We ran r2SCAN shifted to the HSE06 gap on Na₄PdIn₃O₈ (No. 12) and found that its refractive index n (λ → ∞) is 2.03, its optical permittivity ε_opt is 4.10, its refractive index at a wavelength of 589 nm is 2.19, its optical anisotropy Δn in the long-wavelength limit is 0.181, its double refraction for 589 nm light is 0.323 and its direct absorption onset at α = 1 μm⁻¹ is 2.28 eV.